First-principles data

r2SCAN+U run on Ba2CoUO6 (space group Fm-3m) (remark: has imaginary modes) finished: largest imaginary phonon frequency = -21 cm⁻¹, phonon cut-off frequency ν_max = 734 cm⁻¹
r2SCAN meta-GGA run on Cs3Ag(PO4)2 (space group C2/m) (remark: has imaginary modes) finished: largest imaginary phonon frequency = -54 cm⁻¹, phonon cut-off frequency ν_max = 1173 cm⁻¹, highest LO phonon frequency at Γ = 1171 cm⁻¹
r2SCAN meta-GGA run on MgAlTiS4 (space group Imma) (remark: has imaginary modes) finished: largest imaginary phonon frequency = -88 cm⁻¹
r2SCAN meta-GGA run on CaSi7N10 (space group Pc) (remark: has imaginary modes) finished: largest imaginary phonon frequency = -28 cm⁻¹, phonon cut-off frequency ν_max = 1208 cm⁻¹, highest LO phonon frequency at Γ = 1208 cm⁻¹